Simulation summary

compound, system, theory, remark, ¹⁷O quadrupole coupling C_Q (eQV_zz/h) [MHz]
amorphous InGaZnO4 of low density (5.24 g/cm³), "O atom (bonded to 1 Ga and 2 Zn; 3.74 Å from the defect) at interstitial H (charge -1; as H on metal; nearest metals Zn at 1.7 Å, Zn at 1.8 Å, Zn at 3.5 Å, Ga at 3.6 Å and In at 3.7 Å)", HSE06 on r2SCAN geometries, such values missed their lab check; a learned potential made the glass; usually not the lowest form at this charge; includes a lasting rearrangement of the glass, 4.61